Simulation summary

Zr2Se(10-12) surface (space group P6_3/mmc, hexagonal); r2SCAN; vacuum work function: 3.57 eV
Ba4Sn3O10 (space group Cmce), La on Ba's site; the study of a defect in HSE06 (with r2SCAN's lattice and size correction); donor level below the CBM (HSE06): 0.82 eV; defect acceptor ionization energy E_A − E_V calculated with HSE06: 3.91 eV; min(E_T − E_V, E_C − E_T) for the deepest defect level in HSE06: 0.82 eV
Gd3Co4Ge4 (space group I-43m); r2SCAN; bulk modulus B_0: 112 GPa
InSeS (space group P2_1/c, monoclinic); r2SCAN+rVV10; average volume per atom: 25.8 Å^3/atom
ordered Pb4ZnHf0.25Ti0.75Nb2O12 (space group Cm, monoclinic); G0W0 with spin-orbit coupling; calculated bandgap: 3.13 eV
LiMnI3 (space group C2/m, monoclinic); r2SCAN+rVV10; maximum local magnetic moment: 4.39 μB; magnetisation μ_0M: 0.00 T; min(E_non-FM) − E_FM: -36 meV per magnetic atom
K2In2Te3 (space group C2/m); the study of doping limits (r2SCAN+rVV10, against HSE06's band edges); upper limit of the Fermi level under n-type doping, measured down from the CBM: -0.219 eV; p-type doping limit above the VBM: -0.38 eV
magnesium zirconium trioxide (MgZrO3) (space group R3c, rhombohedral), Lu_Zr; the study of a defect (r2SCAN, against HSE06's band edges, with one trapped carrier's self-interaction removed); formation energy of the defect with the Fermi level at mid-gap, under growth conditions that favour it: -0.01 eV
vysotskite (palladium monosulfide), Ga_Pd; the study of a defect (r2SCAN, against HSE06's band edges); formation energy of the defect with the Fermi level at mid-gap, under growth conditions that favour it: 0.03 eV
orthorhombic Sr2Ge (space group Pnma), (010) surface, atoms: as cut; DD-RSH-CAM, as a correction to r2SCAN; IP (DD-RSH-CAM): 3.51 eV; electron affinity χ calculated with DD-RSH-CAM: 2.76 eV
Sr5Fe5O14 (space group Pmmm, orthorhombic); HSE06; calculated bandgap: 0.00 eV
Ra3Lu4O9 (space group R-3, rhombohedral); r2SCAN; electronic contribution to the dielectric constant from r2SCAN: 4.13
zinc blende magnesium monosulfide; r2SCAN+rVV10; (001) surface energy (lowest-energy termination): 1.207 J m⁻²
Ti3MoB4 (space group Amm2, orthorhombic); r2SCAN; formation enthalpy: -0.88 eV atom⁻¹
YCu2(011) surface (space group Imma, orthorhombic); r2SCAN; r2SCAN-calculated adsorption energy E_ads for H2O: -0.95 eV; r2SCAN-calculated adsorption energy E_ads for NH3: -1.02 eV; adsorption energy of H2O relative to that of NH3 at the r²SCAN level: 0.077 eV
LiErTe2 (space group P-421m); r2SCAN+rVV10 (remark: 4f moments left out); net magnetic moment μ: 0.00 μ_B/atom
CaGa2S4 (space group Imma); r2SCAN; electronic contribution to the dielectric constant from r2SCAN: 7.71
Cs2SbF5 (space group Cmcm, orthorhombic); G0W0@r2SCAN; calculated E_g^QP (G₀W₀): 8.18 eV
GdPdZn (space group P-62m); r2SCAN+rVV10; surface energy of the most stable facet and termination: 1.39 J m⁻²
MgCu4Sb (space group F-43m, cubic); r2SCAN; formation enthalpy: -0.05 eV atom⁻¹
Bi5CuS8 (space group C2, monoclinic); r2SCAN; net magnetic moment μ: 0.00 μ_B/atom
Nb4GaC3 (space group P6_3/mmc, hexagonal); r2SCAN, for its lowest face; γ_s: 2.21 J m⁻²; workfunction ϕ: 3.82 eV
ordered Ba0.2Sr0.8O (space group C2/m, monoclinic); r2SCAN; elongation of the Wulff polyhedron: 1.011; Wulff shape flatness: 1; largest {hkl} Wulff area fraction: 67 %; weighted surface energy of the Wulff shape: 0.55 J m⁻²; E_f of a 5 nm nanoparticle: -2.832 eV atom⁻¹; sphericity of the Wulff shape: 0.81
FeGeSi30 (space group P1, triclinic), Ag_i; r2SCAN, against HSE06's band edges; donor energy level below the bottom of the conduction band: 0.40 eV; deepest defect transition level, from the nearer of the VBM and CBM: 0.40 eV